Ge(111), with one H on each top Ge atom, etch step (*Ge)3GeH + HF(g) → (*Ge)3GeF + H2(g) (HF replacing H), 1.25 nm² cell by r²SCAN+rVV10 (remark: this method missed its lab check on barriers) → activation barrier (from the adsorbed state) 1.38 eV, transition-state energy (relative to the separated reactants) 1.21 eV, reverse barrier (from the adsorbed products) 1.65 eV
the gas-phase dissociative electron attachment e⁻ + n-C3F7I → n-C3F7 + I⁻, parent molecule: heptafluoro-1-iodopropane by PBE0-D3(BJ)//ωB97X-D3(BJ) (remark: not checked against measurements) → thermochemical threshold energy at 0 K -0.87 eV
single gas-phase pair of neutral Mg and Cl atoms, putative electronic ground state by scalar-relativistic r²SCAN → energy of the next electron configuration found above the lowest (0.125 Å apart) 0.88 eV, energy of the next electron configuration found above the lowest (0.3 Å apart) 0.52 eV, energy of the next electron configuration found above the lowest (0.35 Å apart) 0.09 eV, energy of the next electron configuration found above the lowest (0.5 Å apart) 0.57 eV
amorphous SiO2 with 4.1 OH/nm², reaction O-H* + MoCp2H2 → O-MoH(C5H5)2* + H2 (MoCp2H2 = bis(cyclopentadienyl)dihydridomolybdenum) at a full inhibitor layer of (dimethylamino)trimethylsilane (bound by SiMe3(NMe2) + H* → SiC3H9* + C2H7N; 2.8 per nm²), less one molecule per cell,, supercell area 1.45 nm², p_gas = 10 Pa by transition-state theory on optB88-vdW//r²SCAN+rVV10 (remark: not checked against measurements; a spectator ligand has slipped on or left its metal; one patch of a glass that a learned potential made; the slab has a lower form; with estimated vibrations) → log10 of the net rate per site in s⁻¹, ignoring competing reactions (150 °C) -17.6, log10 of the net rate per site in s⁻¹, ignoring competing reactions (250 °C) -14.3, log10 of the net rate per site in s⁻¹, ignoring competing reactions (350 °C) -12.0
the gas-phase ligand exchange Mo(CH2CHCH2)Cp(CO)2 + BH3 → MoHCp(CO)2 + BH2CH2CHCH2 by ωB97X-D3(BJ) → Mo-C distance (reacting bond in the first reactant) 2.20 Å, Mo-C Mayer bond order (reacting bond in the first reactant) 1.98, Hirshfeld charge on the Mo in the first reactant 0.38 e, B-H distance (reacting bond in the second reactant) 1.20 Å, B-H Mayer bond order (reacting bond in the second reactant) 0.98, Hirshfeld charge on the B in the second reactant 0.18 e
reaction [Ti(OH)4(H2O)2] + CH4N2O ⇌ [TiO(CH4N2O)(OH)2(H2O)2] + H2O in aqueous solution, ligand, in any protonation state: urea by LC-ωPBE-D3(BJ)/SMD//B3LYP-D4 with no outer waters (remark: not checked against measurements, and ωB97M-V/SMD's mean absolute error on binding constants is 8.1 log units) → log10 of the equilibrium constant at 25 °C 1.6
gas-phase reaction WCl5 + Si(OH)(OSiH3)3 → W(OH)Cl4 + SiCl(OSiH3)3, second reactant: a molecular model of a lone silanol; surface modeled: silica by CCSD(T)//ωB97X-D3(BJ) (remark: not checked against measurements; strong spin-orbit coupling is left out) → reaction enthalpy at 298 K 1.8 kJ/mol
molecule of O2 occupying an interstice in an amorphous oxide of In and Ga in the atomic ratio 1:1, EF = E_CBM, with respect to O2(g), site bordering a void, geometry at charge 0: spin-triplet O2, both O atoms without metal bonds by HSE (remark: a learned potential made the glass; not checked against measurements, and a related check on crystals missed; without dispersion; one site in one model; includes a lasting rearrangement of the glass) → formation energy (charge -2) -0.56 eV
hydrolytic Si–O scission by H3O⁺(aq) in SiF3-OPO(OH)2 (PSG cluster model), 1 M etchant, 3 more waters treated explicitly, associative channel by ωB97M-V/SMD//B3LYP-D4 (remark: this method missed its lab check; probably too high, as the hydronium must stay beside the bond) → Gibbs energy barrier at 25 °C (largest rise from the reactants or any minimum reached first, even off the path) 35.6 kJ/mol, log10 of the Eyring rate per bond in s⁻¹ (25 °C, 1 mol/L of etchant) 6.6
Ga1 N1 (space group P63mc), B4 structure, fully relaxed (pure) shear in the (0001)[2-1-10] system by r²SCAN → volume change (at 1.4% shear strain) 0.0 %, volume change (at 3.5% shear strain) 0.0 %, volume change (at 7% shear strain) -0.1 %, volume change (at 10.5% shear strain) -0.2 %, volume change (at 14% shear strain) -0.4 %, volume change (at 17.5% shear strain) -0.7 %
amorphous phase of In-Ga-Zn-O with 5:1:3 cation stoichiometry, O atom (neighbours Zn at 1.92 Å (which has 4 O), Ga at 1.94 Å (5 O), In at 2.19 Å (5 O), In at 2.35 Å (6 O); 3.21 Å from the defect) at an O vacancy (charge +2; the missing O was bonded to 1 Ga and 2 Zn; nearest metals Zn at 2.4 Å, Ga at 2.5 Å, Zn at 2.7 Å, Zn at 3.0 Å and Zn at 3.4 Å), spectrum broadened by 1 eV, photon energies calibrated using the experimental ZnO peak by r²SCAN with a full core hole (remark: such values missed their lab check; a learned potential made the glass; includes a lasting rearrangement of the glass) → onset of the O K-edge absorption (where the cross-section reaches 0.25 Mb) 531.99 eV, centroid of the O K-edge absorption (over 528 to 548 eV) 538.54 eV, peak energy of the O K-edge absorption (1st of 3 peaks) 534.2 eV, peak energy of the O K-edge absorption (2nd of 3 peaks) 536.4 eV, peak energy of the O K-edge absorption (3rd of 3 peaks) 538.1 eV
a free-standing (111) film of 5 cation layers cut from polar orthorhombic (Pca21) HfO2, polar axis c, with 2 H2O taken up on each face per 45 Å² cell by one-shot HSE06 on r²SCAN+rVV10 orbitals and geometries (remark: not checked against measurements; sensitive to the arrangement of H; the k-mesh can miss a band edge) → ionisation energy (polarization's positive face) 6.32 eV, ionisation energy (polarization's negative face) 7.96 eV, electron affinity (polarization's positive face) 1.43 eV, electron affinity (polarization's negative face) 3.07 eV, calculated band gap (counting any surface states) 4.89 eV